CuAlTe2 (#156) by PBEsol => volume per atom 27.0 A^3/atom
ZrS3, 2D sheet by r2SCAN => E_vac − E_VBM 6.23 eV
Pb2HgF6 (I4/mmm) by r2SCAN => theoretical smallest valence-to-conduction band gap at the same k-point 3.271 eV
KAgCl2 (P-3m1) by PBEsol => lowest zone-centre optic mode frequency (negative when imaginary) 67.44 cm⁻¹
ZrTaIrZn (#99) by PBE => N(E) within ~0.2 eV of EF 0.806 states/eV per atom, average electron speed at the Fermi level 3.504 10⁵ m/s
ScLuO3 (P-3m1) by PBEsol => electron band mass 1.13 m_0
LiBiBr4 (#166) by PBE+D3(BJ) => volume per atom 27.4 A^3/atom
ordered W0.5Mo0.5Si2 (#3), (100) plane strained biaxially by +0.5% by PBEsol => volume per atom 13.4 A^3/atom